formula; symmetry; system; functional; average outward movement of the atoms coordinating the defect site [Å]; maximum host-atom displacement [Å]
PtCuSb; F-43m; neutral Pt vacancy, periodic cell with 24 atoms; DFT (r2SCAN); -0.200; 0.222
SnNi4Sr2Sb3; P-4m2; neutral Ni on the Sb site (4-fold site), periodic cell with 30 atoms; DFT (r2SCAN); -0.044; 0.182